Computed values

## intermetallic HfMn8Al3 in P3m1, neutral hafnium antisite on the aluminum site (next to 3 Al, 1 Hf and 12 Mn), 36 atoms per supercell
DFT (r2SCAN) results
remark: doubtful
average outward displacement of the defect's nearest neighbors: 0.034 angstrom
maximum host-atom displacement: 0.084 angstrom

## WMo3S6Te2 in Pm
r2SCAN+rVV10 results
cell length a: 5.614 angstrom
b-axis lattice constant: 3.266 angstrom
lattice constant c: 13.15 angstrom

## intermetallic Ni3Fe5 in Cmmm
DFT (r2SCAN) results
remark: doubtful: it relaxed to a cell whose proportions differ from the given one's by over 8%
net spin moment: 2.02 μB/atom
measured: Fe0.625Ni0.375 (alloy): saturation moment per atom = 1.914 μB (2 K, mean moment, mainly fcc)

## TaNb3As2P2 in C2
DFT (r2SCAN) results
N(E) within ~0.4 eV of EF: 0.224 states/eV per atom

## ilmenite-type LiNbO3 in R-3, Ir substituting for Nb, 1 in 8
r2SCAN0 results
calculated energy gap between occupied and unoccupied states: 2.709 eV
total spin magnetic moment of the cell: 2 μB
largest atomic spin magnetic moment: 1.050 μB

## Cu2CdIn2Se5 in Cm
hybrid DFT (HSE06) results
me*: 0.08 m0

## intermetallic ScHfPd6 in P4/mmm, substitutional cobalt on the palladium site (next to 8 Pd and 4 Sc), on 1 of 24 sublattice sites
vdW-DF2 results
spin polarisation in the vicinity of the Fermi level: -30.03 %
total spin magnetic moment of the cell: 1.385 μB
largest atomic spin magnetic moment: 1.419 μB

## Zr2Sn2S7Se in Pm
HSE06+D3(BJ) results
calculated widest DOS gap near the Fermi level EF: 0.728 eV
calculated energy gap between occupied and unoccupied states: 0.728 eV

## Chevrel-phase Mo3S4, substitutional carbon on the sulfur site (4-fold site), on 1 of 16 sublattice sites
r2SCAN-L results
remark: doubtful: it includes the strain energy of another functional's geometry
energy of substitution: 2.88 eV

## orthorhombic CuGeO3, substitutional chromium on the germanium site, on 1 of 6 sublattice sites
r2SCAN+rVV10 results
remark: not the ground state; doubtful: two programs disagree under rVV10
total spin magnetic moment of the cell: 8 μB

## intermetallic In8Sn(001) surface in I4/mmm, 5.0 Å thick
DFT (r2SCAN) results
surface energy per unit area: 0.38 J/m2

## intermetallic MgZrZn2(110) surface in Fm-3m, 16.1 Å thick
DFT (PBEsol) results
N(E) within ~0.2 eV of EF: 0.448 states/eV per atom

## AuAsTe, (010) film, about 8 Å thick (on the ordered crystal's own axes), with Bi for the outermost As
DFT (PBEsol) results
mean nearest-neighbour distance: 2.647 angstrom
vertical distance between the top and bottom atoms: 6.538 angstrom
substituent–host NN distance in the slab: 2.789 angstrom

## Ta4AlS8 (tantalum aluminum sulfide) in F-43m, substitutional vanadium on the tantalum site, 6.25% V substitution
DFT (PBEsol) results
N(E) within ~0.4 eV of EF: 0.427 states/eV per atom

## FeNbO4 in C2/m, S substituting for O (site 2 of 4), 1 in 24
DFT (PBEsol) results
remark: not the ground state; doubtful: two programs disagree under PBEsol
energy of substitution: 3.10 eV

## Ta5Rh in Cmmm, (010) surface, 20.3 Å film
r2SCAN+SOC results
work function Φ: 4.77 eV